When a 2D form of Zr$_{3}$S$_{5}$Te (space group P31m) (1-layer-thick film) is calculated with HISS, the ionisation energy is 6.8 eV.

We ran r2SCAN meta-GGA on Ag$_{2}$HgGeS$_{3}$Se(010) (space group Cm) (t$_{film}$ = 4.0 Å) and found that its ionisation energy is 6.1 eV.